Q: What does r2SCAN+U give for Ca₂LaMn₄AmO₁₂ in Pm?
A: The J_s is 1.04 T and the spin polarisation at the Fermi level is 100 %.

Q: What does r2SCAN shifted to the HSE06 gap give for ordered AgGa₀.₅Al₀.₅O₂ in P-3m1?
A: The calculated energy difference ΔE (absorption onset minus band gap) is 1.92 eV, the absorption threshold for vertical transitions at α = 10 μm⁻¹ is 4.43 eV, the linear absorption coefficient (direct transitions, 589 nm) is 0.00 per μm and the theoretical maximum power conversion efficiency of a 0.5 μm thick solar cell from direct absorption is 0.0 %.